First-principles data

| compound | space group | method | calculated VBM–CBM gap [eV] | experimental value |
|---|---|---|---|---|
| cubic Hf<sub>3</sub>N<sub>4</sub> | I-43d, No. 220 | GW (G₀W₀@PBEsol) | 1.70 | band gap = 1.8 eV (cubic (c-Hf3N4)) |